## surface reaction Mo(C6H6)2* → Mo(cyclo[CCHCHCHCHCH])(C6H6)* + H* on Mo(110) precovered to 9.1 × 10¹⁴ CO per cm², surface cell area 1.75 nm²
r2SCAN+rVV10//rev-vdW-DF2 results
remark: the same calculation in rev-vdW-DF2 missed its lab check on clean surfaces' barriers; the barrier may be too low, as DFT didn't follow the whole path; any barrier to entering the layer is left out; DFT didn't follow the whole path
transition-state energy referenced to the vapour-phase reactant: -1.67 eV